Computed values

Sr2AlSbO6 [Fm-3m] by r2SCAN+rVV10 => density-of-states mass of the electrons 0.33 mₑ, density-of-states mass of the holes 4.80 mₑ, electrons' least distance to the next band, among the states near their edge 2.81 eV, electron mass in the lightest direction 0.34 mₑ, electron mass in the heaviest direction 0.34 mₑ, distance from the electrons' edge to the other spin's 0.00 eV
NbO₄Sr₂ [I4/mmm] by r2SCAN+rVV10 => density 5.44 g/cm³, energy above competing phases 22 meV/atom, cohesive energy 6.25 eV/atom, states at Fermi level 0.23 per eV per atom
BiGe₅La₈ [I4̄] by DFT (r2SCAN) => net moment 0.00 μB/atom
HfN₄Ti₄(001) [I4/m] by r2SCAN+rVV10 => surface energy 1.87 J/m2
Hf₂Mn [Fd3̄m] by DFT (r2SCAN) => density 11.96 g/cm³, energy above competing phases 35 meV/atom, cohesive energy 5.42 eV/atom, states at Fermi level 0.71 per eV per atom
Cu₈MgMn₇O₁₆ [P1̄] by r2SCAN+U => net moment 0.84 μB/atom
Sc5As4Se [Immm], (105) surface by r2SCAN+rVV10 => surface energy 0.87 J/m2
keithconnite (Pd₂₀Te₇), (011̄2)-oriented surface by r2SCAN+rVV10 => surface energy 1.14 J/m2
Zr3ON [C2/m] by DFT (r2SCAN) => shear modulus 67 GPa, Young's modulus 180 GPa
Ag₅Li₈ [I4̄3m] by DFT (r2SCAN) => density 4.58 g/cm³, energy above competing phases -6 meV/atom, cohesive energy 2.23 eV/atom, states at Fermi level 0.26 per eV per atom
Bi₂Se₄Tl(0001) [R3̄m] by RPBE => adsorption energy of CO by RPBE -0.01 eV
Y6GaSi2 [Immm] by DFT (r2SCAN) => net moment 0.00 μB/atom
Fe₃GaSi₂ [P4/mmm] by DFT (r2SCAN) => computed band gap 0.00 eV
Rh₇Te₁₀(101̄) [P1̄], slab: large by DFT (r2SCAN) => adsorption energy of OH by r2SCAN 0.84 eV, adsorption energy of OOH by r2SCAN 4.04 eV, adsorption energy of OH less that of OOH by r2SCAN -3.201 eV
Sc₂Te [C2/m] by r2SCAN+rVV10 => shear modulus 36 GPa, Young's modulus 91 GPa
Na2Ni3O5 [C2/m] by r2SCAN+U+rVV10 => volume 9.7 Å³/atom